Simulation summary

| compound | symmetry | system | functional | isotropic ¹³C hyperfine coupling constant [MHz] | ¹³C anisotropic hyperfine parameter b (A∥ = a + 2b) [MHz] | net unpaired spin inside the atomic Voronoi polyhedron [electrons] |
|---|---|---|---|---|---|---|
| C | Fd3̄m, cubic | Nb_C, charge 0, spin 1/2, about D2d symmetry, nucleus: C with 4 C at 1.53 to 1.55 Å, 4.39 Å from the atom with the most spin, mean of 8 alike | DD-PBE0 on HSE06 geometries | 2.33 | 0.24 | 0.001 |
| 4H-SiC | - | (Al_Si–Mg_Si) defect complex, 4H polytype, charge 0, spin 3/2, on the hexagonal site of Si and the quasi-cubic site of Si, about Cs symmetry, nucleus: C with 3 Si at 1.86 to 1.87 Å and 1 Mg at 2.12 Å, 3.53 Å from the atom with the most spin | PBEsol on HSE06 geometries | 8.04 | 10.6 | 0.368 |